DFT results

Calculations on a Si₂Ge-back-bonded Ge dangling bond near the interface of SiO2 with strain-free Si0.5Ge0.5(001) (1.4 Å into the Si0.5Ge0.5 from interface 1, total charge 0, reaction: Ge-Cl + H2O → Ge-OH + HCl) with r2SCAN meta-GGA (remark: one path at one site in one model; an end point may not be fully relaxed; more than one step, with one saddle converged; not checked against measurements) yield an energy of the transition state relative to the neutral passivated site alone and H2O in the gas of 0.89 eV. With r2SCAN meta-GGA, we obtain for a Si dangling bond (Si₂Ge back-bonds) near the interface of HfO2/SiO2 with Si0.75Ge0.25(001) strained to the Si lattice (0.4 Å into the Si0.75Ge0.25 from interface 1, the upper (001) face of Si0.75Ge0.25 against SiO2, total charge 0, reaction: Si-H + H2O → Si-OH + H2) (remark: one path at one site in one model; more than one step, with one saddle converged; not checked against measurements) an energy of the transition state relative to the neutral passivated site alone and H2O in the gas of 1.31 eV.